formula & method & remark & result \\
\hline
fcc Al(110)/orthorhombic RuSb$_2$(110) & r²SCAN+rVV10 with HSE06 band edges & this method failed a lab check: a barrier's change between two metals on one substrate & electron barrier -0.0439 eV; hole barrier 0.566 eV \\
tetragonal Ba$_2$ZrO$_4$(001)/cubic GaAs(110) heterointerface & r²SCAN+rVV10 with HSE06 band edges & - & valence offset (film less substrate) -1.92 eV; conduction offset (film less substrate) 1.39 eV \\
interface of GaSb with Al$_x$Ga$_{1-x}$Sb (x = 0.5625), (001) orientation, at the in-plane lattice constant of Al$_{0.3125}$Ga$_{0.6875}$Sb & HSE06+SOC & - & electron barrier from the first layer into the second 0.410 eV; hole barrier from the first layer into the second 0.269 eV; computed first layer's gap 0.557 eV; computed second layer's gap 1.24 eV \\
cubic TiNiSn(110) with an orthorhombic BaTiO$_3$(100) overlayer, coincidence cell 2 & r²SCAN+rVV10 & - & work of separation 1.76 J/m²; shortest distance across 1.94 Å; interface dipole -0.259 eV \\